At the BEEF-vdW on rescaled rev-vdW-DF2 geometries level, N out-diffusion at the stepped Ru(10-15) surface (4.9 N/nm² adlayer (5 per cell), initial state: weakest-bound atom at its most stable site up to 2.15 Å deep, final state: at its most stable surface site, others adsorbed throughout) (remark: not checked against measurements; a lower route may have been missed) shows an overall classical barrier height (ZPE excluded) of 0.40 eV.
At the rev-vdW-DF2//r²SCAN+rVV10 level, the reaction O-H* + VOCl3 → O-VOCl2* + HCl (first ligand exchange) on hydroxylated (0001) surface of α-Al2O3 with a bridging OH density of 15.3 nm⁻² (1.37 nm² surface cell) (remark: r2SCAN+rVV10 missed its lab check on barriers; a higher saddle may lie on the way; the path ends above the lowest product, and the step's own rise may be far lower; the saddle covers only a later part of the step) shows a ΔE‡_overall, largest rise from any state to a subsequent one, desorption step included of 0.57 eV.